Simulation summary

gaseous Mo(NtBu)2H2 (name: bis(tert-butylimido)dihydridomolybdenum) was studied in ωB97X-D3(BJ), where its Hirshfeld atomic charge of Mo equals 0.61 e, its Hirshfeld charge on each tert-butylimido ligand equals -0.16 e and its Hirshfeld atomic charge of each terminal H bound to the Mo centre equals -0.15 e. Within scalar-relativistic CCSD(T), the isolated neutral Ar–Ag diatomic system (lowest electronic state found, relative to the separated-atom limit) (remark: not checked against measurements) is found to have an E_int at R = 0.3 Å of 5960.4 eV, an E_int at R = 0.35 Å of 4082.7 eV, an E_int at R = 0.4 Å of 2849.4 eV, an E_int at R = 0.45 Å of 2056.3 eV, an E_int at R = 0.5 Å of 1523.2 eV and an E_int at R = 0.6 Å of 890.6 eV. Within one-shot HSE06 on r2SCAN+rVV10 orbitals and geometries, a substrate-free TiO₂ film (tetragonal rutile, P42/mnm) with (001) orientation and 10 layers of cations (2×2 slab, coverage of 2 NH₃ per 84 Å² on each face) (remark: not checked against measurements; sensitive to the arrangement of H; the k-mesh can miss a band edge) is found to have an energy from the valence band maximum to the vacuum level (average of both surfaces) of 6.28 eV. Within PBEsol, MgO in the rock-salt structure ((001)-oriented film under -2% biaxial strain, space group I4/mmm, pseudocubic setting with a ≤ b) (remark: the same calculation in r2SCAN+rVV10 missed its lab check; r2SCAN+rVV10 missed a lab check of how strain shifts anatase's soft mode) is found to have a polar soft-mode frequency ωSM along a of 456 cm-1, a soft TO mode frequency for E ∥ b of 456 cm-1, a soft-mode frequency along the c axis of 340 cm-1, a fractional soft-mode contribution to ε_ion along a of 1, a soft-mode fraction of the ionic dielectric tensor component ε_ion,bb of 1 and a soft-mode fraction of the ionic dielectric tensor component ε_ion,cc of 1. Within LAK on r2SCAN geometries, an O atom (bonded to 1 In and 2 Ga; to 2 In and 1 Ga without the defect; 3.26 Å from the defect) at an O vacancy holding one H (charge +1; as H on metal; the missing O was bonded to 2 In and 1 Ga; nearest metals Ga at 1.6 Å, In at 2.1 Å, In at 2.9 Å, In at 3.1 Å and Ga at 3.2 Å) in amorphous In-Ga-Zn oxide (In:Ga:Zn = 4:2:3) (remark: such values missed their lab check; a learned potential made the glass) is found to have an oxygen-17 quadrupolar coupling C_Q of 4.43 MHz. Within harmonic transition-state theory on rev-vdW-DF2, BOC(CH₃)(CHC(CH₃)(O))_ad → acac_ad + B_ad on ruthenium (0001) (acac: acetylacetonate) (remark: this method missed its lab check on barriers) is found to have a log10 of the forward rate coefficient in s⁻¹ at 200 °C of 0.0, a log10 of the forward rate coefficient in s⁻¹ at 300 °C of 2.3, a log10 of the forward rate coefficient in s⁻¹ at 400 °C of 3.9 and a log10 of the reverse rate coefficient in s⁻¹ per surface site at 300 °C, for unit coverages of the reacting species of 6.9. Within r²SCAN, an O atom (bonded to 2 Ga and 1 Zn; 2.89 Å from the defect) at an O vacancy holding one H (charge -1; as H on metal; the missing O was bonded to 1 In, 2 Ga and 1 Zn; nearest metals Ga at 1.9 Å, Ga at 2.2 Å, In at 2.3 Å, Ga at 2.9 Å and Zn at 3.0 Å) in a-InGaZnO₄ at a low density of 4.75 g/cm³ (remark: not checked against measurements; a learned potential made the glass; metals trap two of the electrons, and in HSE06 such forms are almost never as stable as charge +1; without the cell's charged background, about 0.2 eV higher per unit of positive charge; with the core hole its sign may differ) is found to have an initial-state O 1s core-level binding energy shift relative to the O average in the defect-free film of 0.14 eV and an initial-state O 1s core-level binding energy shift relative to the same atom in the defect-free structure of -0.17 eV. an isolated pair of neutral Te atoms (lowest electronic state found, head-on collision, by centre-of-mass energy) was studied in scalar-relativistic PBE0 (remark: not checked against measurements), where its closest-approach distance at 1 eV equals 2.051 Å, its closest-approach distance at 3 eV equals 1.974 Å, its closest-approach distance at 10 eV equals 1.810 Å, its closest-approach distance at 30 eV equals 1.581 Å, its closest-approach distance at 100 eV equals 1.277 Å and its closest-approach distance at 300 eV equals 1.012 Å. Within PBEsol on rescaled r2SCAN geometries, a freestanding (111) thin film (t = 1.82 nm) of cubic Ir-Al compound IrAl [Pm-3m, cubic] (21 atomic layers, symmetric Al termination) (remark: this method missed its lab check on elements' work functions) is found to have a work function of 4.74 eV. Within rev-vdW-DF2//PBE0-D3(BJ), the gas-phase reaction Al(CH3O)(CH3)2 → AlH(CH3)2 + HCHO (remark: the same calculation in ωB97M-V missed its lab check) is found to have a reaction enthalpy at 298 K of 216.7 kJ mol⁻¹. ReI⁺ formation from gas-phase ReI₂ (e⁻ + ReI₂ → ReI⁺ + I + 2e⁻) was studied in B2GP-PLYP-D3(BJ)//ωB97X-D3(BJ) (remark: not checked against measurements), where its minimum energy thermochemically required for the reaction at 0 K equals 10.92 eV. the gas-phase protolysis SiH(CH3)3 + HCOOH → Si(CH3)3(OCHO) + H2 was studied in PW6B95-D3(BJ)//ωB97X-D3(BJ), where its enthalpy of reaction at 298 K equals -96.9 kJ mol⁻¹. The reaction [C4H9S]* + InMe3 → Me* + [C4H9S]InMe2 (InMe3 = trimethylindium) at a full inhibitor layer of butanethiol (bound by BuSH → C4H9S* + ½ H2; 5.9 per nm²) on clean Mo(110) (1.54 nm² surface unit cell) was studied in optB88-vdW//r2SCAN+rVV10 (remark: not checked against measurements; other bonds change too), where its ΔE_rxn (separated reactants → adsorbed products) equals 1.69 eV and its overall reaction energy, separated reactants to separated products equals 2.22 eV. Within CCSD(T)//ωB97X-D3(BJ), the gas-phase addition CrO2Cl2 + CH3OH → CrO(CH3O)(OH)Cl2 (remark: not checked against measurements) is found to have an enthalpy of reaction at 298 K of 54.0 kJ mol⁻¹. The etch step (*N)SiF3 + H2O(g) → *NH + SiF3(OH)(g) (H2O breaking the last Si-N back bond; once the site has reacted with 2 HF; the site also has a dative bond to *NH2) on amorphous Si₃N₄ with NH₂ and NH surface densities of 4.3 and 4.3 nm⁻² (silicon atom with starting bonds of 1.61, 1.61 and 1.63 Å to fluorine and 1.73 and 2.15 Å to nitrogen, losing the 1.73 Å bond, 1.16 nm² simulation cell) was studied in HSE06-D3(BJ)//r2SCAN+rVV10 with a ωB97M-V cluster correction (remark: not checked against measurements; its edge-sharing tetrahedra may be unusually reactive; one patch of a glass that a learned potential made; one site of one small amorphous model; the surface is metastable, as it has a lower form), where its overall reaction energy (isolated reactants to isolated products) equals -0.06 eV, its adsorbed product complex energy with respect to the isolated reactants equals -0.77 eV and its desorption energy of the gas-phase product equals 0.71 eV. SiCl₂N(CH₃)₂ on the Si/Ti-terminated C54 TiSi₂(131) surface (a < b < c setting) was studied in rev-vdW-DF2 (remark: some starts fell apart, so it may be short-lived), where its shortest N–Ti bond length between adsorbate and surface equals 2.22 Å, its shortest Si–Ti bond length between adsorbate and surface equals 2.60 Å, its shortest Cl–Ti bond length between adsorbate and surface equals 2.52 Å, its r_max(C–N), adsorbate-internal bonds equals 1.50 Å, its intramolecular N–Si bond length of the adsorbed species equals 1.87 Å and its r_max(Si–Cl), adsorbate-internal bonds equals 2.38 Å. gaseous BCl(NH3) (name: amminechloroboron) was studied in ωB97X-D3(BJ), where its internuclear separation R(B–Cl) equals 1.815 Å, its internuclear separation R(B–N) equals 1.696 Å and its chlorine–boron–nitrogen angle equals 99 °. the gas-phase dissociation MoCl4(OiPr) → MoCl4 + OiPr was studied in ωB97M-V//ωB97X-D3(BJ) (remark: not checked against measurements), where its 0 K bond dissociation energy equals 2.33 eV. Within transition-state theory on optB88-vdW//r2SCAN+rVV10, TiCl4 adsorbed on model Ru native oxide: disordered RuO₂ overlayer on Ru(0001), 3.8 OH per nm² (1.57 nm² periodic slab, gas held at 10 Pa) (remark: not checked against measurements; a structure isn't fully relaxed; its electronic state is in doubt; one patch of a glass that a learned potential made; the reference surface relaxed to a lower form) is found to have a log10 of the equilibrium fractional coverage by the intact molecule at 250 °C, ignoring reactions of 0.0. Within HSE06, near-interface O vacancy in Al₂O₃/Si(001) (4.3 Å into the amorphous Al2O3 from interface 1, the upper (001) face of Si against Al2O3, at a site bonded to 3 Al, Fermi level at the VBM of Si, against O2 molecules) (remark: one site in one model; includes a wider rearrangement of the stack; an unsure charge correction; not checked against measurements) is found to have a defect formation energy in charge state +1 of 5.52 eV. polar orthorhombic ZrO₂ (space group 29) with cation-site Mg at 3.12% and compensating O vacancies on 1.56% of the O sublattice (film constrained in plane to the (111) net of the polar phase, biaxially strained by -2%, own lowest-energy orientation, alloy modeled by one Zr₃₁MgO₆₃ SQS) was studied in r2SCAN+rVV10, where its cell volume divided by the number of cation sites equals 33.17 Å^3 and its mean biaxial stress (tension positive) equals -7.5 GPa. the splitting of surface-bound CH₃CHCHC into surface-bound CH₃CCHC and one hydrogen adatom on the nickel/silicon-terminated (010) face of NiSi (b the shortest axis, c the longest) was studied in r2SCAN+rVV10//rev-vdW-DF2 (remark: not checked against measurements), where its ΔEr (each adsorbed species calculated separately) equals 0.01 eV. The etch step (*Si)2(*SiH)SiF + HF(g) + HF(g) → (*Si)(*SiH)SiF2 + *SiH + HF(g) (HF breaking the Si-Si back bond, with a second HF as the proton's relay) on Si(100)-(2×1), with one H on each dimer atom (1.18 nm² cell) was studied in HSE06-D3(BJ)//r2SCAN+rVV10 (remark: not checked against measurements), where its combined adsorption energy of the two reactant molecules before reaction (negative = exothermic) equals -0.69 eV, its overall reaction energy, separated reactants to separated products equals -0.64 eV, its final-state energy before desorption, relative to the separated reactants equals -0.88 eV and its product desorption energy equals 0.24 eV. Within rev-vdW-DF2, CHCO* → CH* + CO* on Ir(211) is found to have a d(C–C) at the saddle point for the bond being cleaved of 1.61 Å, a transition-state imaginary-mode wavenumber with immobile slab atoms, sign dropped of 379 cm-1, a net atomic Bader charges summed over the adsorbate in the transition state of -0.38 e and a zero-point energy correction to the forward activation energy of -0.05 eV.